## T-phase (P4mm) BaTiO3 (001) layer between two grounded Pt (001) contacts, 25 cation planes thick, ending in TiO2, fcc Pt strained to fit the film, abrupt single-domain model
LDA on r2SCAN+rVV10 geometries results
remark: the same calculation in r2SCAN+rVV10 missed its lab check; carriers spilled into the film in r2SCAN+rVV10, so barriers and fields reflect a pinned band edge, not the interface; includes any change in the interface's bonding
electron barrier change ΔΦn upon polarization switching (away from the electrode minus toward it): 0.48 eV

## (0001)-oriented wurtzite-type ZnO between Ru(0001) electrodes at zero bias, 8 cation planes thick, hcp Ru strained to fit the film, abrupt single-domain model
r2SCAN+rVV10 results
remark: this method missed its lab check; carriers spilled into the film in r2SCAN+rVV10, so barriers and fields reflect a pinned band edge, not the interface; includes any change in the interface's bonding
electron barrier change ΔΦn upon polarization switching (away from the electrode minus toward it): -1.07 eV
n-type SBH difference between polarization states (away from minus toward the electrode, scaled to large film thickness): -1.01 eV
effective screening length of the metal–ferroelectric interface: -0.052 angstrom

## ferroelectric Pca2_1 Hf0.5Zr0.5O2(001) film sandwiched between W(110) electrodes under short-circuit conditions, 10-cation-layer monodomain ordered-alloy film, abrupt interfaces, body-centered cubic tungsten strained to match, cubic fluorite as the polarization reference
PBEsol on r2SCAN+rVV10 geometries results
remark: the same calculation in r2SCAN+rVV10 missed its lab check; includes any change in the interface's bonding
electron barrier change ΔΦn upon polarization switching (away from the electrode minus toward it): -0.33 eV

## a shorted capacitor of tetragonal (P4mm) BaTiO3 (001) between SrO-ended SrRuO3(001) electrodes, 13 cation planes thick, ending in TiO2, cubic perovskite SrRuO3 strained to fit the film, abrupt single-domain model
PBEsol with a finer k-mesh on r2SCAN+rVV10 geometries results
remark: the same calculation in r2SCAN+rVV10 missed its lab check; a band edge may be pinned at the Fermi level; includes any change in the interface's bonding
electron barrier change ΔΦn upon polarization switching (away from the electrode minus toward it): 0.50 eV

## (0001)-oriented wurtzite Al0.67Sc0.33N between shorted (110)-oriented molybdenum electrodes, 8 cation planes thick, ordered alloy with zigzag chains of the rarer cation, bcc Mo strained to fit the film, abrupt single-domain model, with 2/3 N added for each outermost cation at its top interface, at the top electrode
r2SCAN+rVV10 results
remark: this method missed its lab check; an electrode reconstructed; includes any change in the interface's bonding
electron barrier change ΔΦn upon polarization switching (away from the electrode minus toward it): 0.14 eV
n-type SBH difference between polarization states (away from minus toward the electrode, scaled to large film thickness): 0.14 eV
effective screening length of the metal–ferroelectric interface: 0.006 angstrom

## (0001)-oriented wurtzite-type Al0.86Sc0.14N between Ru(0001) electrodes at zero bias, 8-cation-layer film, minority cations ordered in zigzag chains, hcp-Ru electrodes strained to the film lattice, monodomain model with sharp interfaces
RPBE on r2SCAN+rVV10 geometries results
remark: the same calculation in r2SCAN+rVV10 missed its lab check; includes any change in the interface's bonding
electron barrier change ΔΦn upon polarization switching (away from the electrode minus toward it): -0.32 eV

## ferroelectric Pca2_1 Hf0.5Zr0.5O2(111) film sandwiched between Ru(0001) electrodes under short-circuit conditions, 6 cation planes thick, ordered alloy, hcp Ru strained to fit the film, abrupt single-domain model, polarization counted from cubic fluorite, with La in place of all the outermost cations and 1/2 O removed for each outermost cation at its top interface, at the top electrode
r2SCAN+rVV10 results
remark: this method missed its lab check; includes any change in the interface's bonding
electron barrier change ΔΦn upon polarization switching (away from the electrode minus toward it): 0.26 eV
n-type SBH difference between polarization states (away from minus toward the electrode, scaled to large film thickness): 0.25 eV
effective screening length of the metal–ferroelectric interface: 0.035 angstrom

## T-phase (P4mm) PbTiO3 (001) layer between two grounded Pt (001) contacts, 21 cation planes thick, ending in PbO, fcc Pt strained to fit the film, abrupt single-domain model
TASK on r2SCAN+rVV10 geometries results
remark: the same calculation in r2SCAN+rVV10 missed its lab check; includes any change in the interface's bonding
electron barrier change ΔΦn upon polarization switching (away from the electrode minus toward it): 0.44 eV